Calculated properties

crystal & symmetry & functional & result & experiment \\
\hline
BaLaS$_{4}$Sc$_{2}$Se$_{2}$Tl & Cc, No. 9 & r²SCAN & density 5.02 g/cm³; energy above competing phases 63 meV/atom; cohesive energy 5.01 eV/atom & - \\
Pb$_{2}$Sr & P$\bar{3}$m1, No. 164 & r²SCAN & density 7.92 g/cm³; energy above competing phases 28 meV/atom; cohesive energy 2.99 eV/atom; states at Fermi level 0.07 per eV per atom & - \\
Ga$_{2}$GeN$_{4}$Zn & I$\bar{4}$2m, No. 121 & r2SCAN+rVV10 & density 6.14 g/cm³; energy above competing phases 5 meV/atom; cohesive energy 4.42 eV/atom & - \\
ordered Mg$_{0.8}$Cd$_{0.2}$S & R$\bar{3}$m, No. 166 & r²SCAN & density 3.38 g/cm³; energy above competing phases 27 meV/atom; cohesive energy 3.75 eV/atom & - \\
half-Heusler HfPtSn & - & r²SCAN & density 12.81 g/cm³; energy above competing phases -231 meV/atom; cohesive energy 6.19 eV/atom & - \\
rock-salt calcium telluride & Fm$\bar{3}$m, No. 225 & r2SCAN+rVV10 & density 4.35 g/cm³; cohesive energy 4.29 eV/atom & density = 4.33 g/cm³ (B1), cohesive energy = 662 kJ/mol (heats of formation) \\
Ag$_{5}$CaCu & I$\bar{4}$m2, No. 119 & PBEsol & density 8.46 g/cm³; energy above competing phases 59 meV/atom; states at Fermi level 0.32 per eV per atom & - \\
Ag$_{2}$GaO$_{12}$Te$_{2}$YZn$_{2}$ & I4$_{1}$/acd, No. 142 & r²SCAN & density 6.31 g/cm³; energy above competing phases 49 meV/atom; cohesive energy 4.27 eV/atom & - \\
Suzuki-phase Br$_{8}$MgNa$_{6}$ & - & r²SCAN & density 3.25 g/cm³; energy above competing phases 0 meV/atom; cohesive energy 3.05 eV/atom & - \\
TlBiS$_{2}$ (thallium bismuth sulfide) & R$\bar{3}$m, No. 166 & r2SCAN+rVV10 & density 7.41 g/cm³; energy above competing phases -21 meV/atom; cohesive energy 3.26 eV/atom & - \\
Bi$_{3}$LuO$_{6}$ & R$\bar{3}$, No. 148 & r²SCAN & density 8.83 g/cm³; energy above competing phases 67 meV/atom; cohesive energy 4.68 eV/atom & - \\
Li2ZnGeO4 & Pmn21 & PBEsol & density 4.18 g/cm³; energy above competing phases -17 meV/atom & - \\